Σ37 (610)[001] symmetric tilt grain boundary in bcc Mo by DFT (PBEsol) (remark: the same calculation in r2SCAN missed its lab check) -> excess energy of the grain boundary per unit area 1.849 J/m^2
Σ11 (113) twin boundary in B20 CoSi by DFT (PBEsol) (remark: not checked against measurements) -> excess energy of the grain boundary per unit area 1.222 J/m^2
asymmetric 48.6° grain boundary (2 -5 0)/(-14 -1 8) (Σ87) in fcc Cu by r2SCAN meta-GGA (remark: not checked against measurements) -> excess energy of the grain boundary per unit area 1.05 J/m^2
the (10-13)[1-210] symmetric tilt grain boundary in AlB2-type TiB2 by r2SCAN meta-GGA (remark: not checked against measurements) -> excess energy of the grain boundary per unit area 2.694 J/m^2, areal excess volume 0.30 Å
asymmetric (5̄ 5 2̄)/(1̄ 1 1) interface between θ-CuAl₂ grains misoriented by 61° by RPBE (remark: not checked against measurements; sensitive to the k-points) -> excess energy of the grain boundary per unit area 0.2 J/m^2
asymmetric 61.9° grain boundary (1 -5 5)/(-7 -1 1) (Σ17) in fcc Ag by DFT (PBEsol) (remark: not checked against measurements) -> excess energy of the grain boundary per unit area 0.45 J/m^2
the Σ5 (001) twist grain boundary in CsCl-type RuAl by RPBE (remark: not checked against measurements; a lower structure may exist) -> excess energy of the grain boundary per unit area 1.498 J/m^2
hcp-Re symmetric tilt GB, GB plane (101̄5), tilt axis [12̄10] by RPBE (remark: the same calculation in r2SCAN missed its lab check; may depend on the cell's size) -> excess energy of the grain boundary per unit area 1.566 J/m^2
Σ51 (117)[1-10] symmetric tilt grain boundary in rock-salt MgO by HSE06 hybrid DFT (remark: not checked against measurements) -> excess energy of the grain boundary per unit area 1.939 J/m^2
the (40-41)[1-210] symmetric tilt grain boundary in hcp Ru by RPBE (remark: the same calculation in r2SCAN missed its lab check) -> excess energy of the grain boundary per unit area 1.632 J/m^2
(114)[11̄0] Σ9 symmetric tilt grain boundary in fcc aluminum by DFT (PBEsol) (remark: the same calculation in r2SCAN missed its lab check) -> excess energy of the grain boundary per unit area 0.437 J/m^2
the Σ7 (321)[-111] symmetric tilt grain boundary in fcc Au by r2SCAN meta-GGA (remark: this method missed its lab check) -> excess energy of the grain boundary per unit area 0.347 J/m^2, areal excess volume 0.29 Å